DFT results

Crystal  Space group  System  Theory  Remark  E_f [eV per atom]
Mg2TeSe  P4/nmm  4 + 4 superlattice  SevenNet-l3i5 (machine-learned potential)  -  -1.0
Ta2NbVC4  No. 187  superlattice, 2/2 stacking  SevenNet-l3i5 (machine-learned potential)  -  -0.2
NbWAl10  No. 149  superlattice, 1/1 stacking  PET-MAD-S 1.6 (machine-learned potential)  -  -0.2
Fe2PtPd  No. 47  -  PBEsol  -  -0.1
BAlSbAs  No. 6  superlattice, 1/1 stacking  PET-OMat-S (machine-learned potential)  -  0.2
HfZrSn2O8  No. 4  superlattice, 2/2 stacking  r2SCAN  -  -2.8
MoS2  -  two-dimensional (2D) nanosheet  SevenNet-0+D3(BJ) (machine-learned potential)  -  -0.9
MoW3  R-3m  -  WC  doubtful: it includes the strain energy of another functional's geometry  0.0